HSE06-D3(BJ)//r2SCAN+rVV10 gives the reaction O-H* + HfCpCl3 → O-Hf(C5H5)Cl2* + HCl (HfCpCl3 = trichloro(cyclopentadienyl)hafnium) at a full inhibitor layer of aniline (bound by aniline + OH* → C6H6N* + H2O; 4.2 per nm²) on a-HfO$_2$ (6.7 OH/nm²) (1.19 nm² supercell) (remark: not checked against measurements; a higher saddle may lie on the way; from a constrained structure, not a true saddle; one patch of a glass that a learned potential made; the products lie above the transition state) a transition-state energy (relative to the separated reactants) of 1.90 eV and a shift of the transition-state energy by the inhibitor (inhibited less uninhibited surface, each at its best site) of 3.31 eV.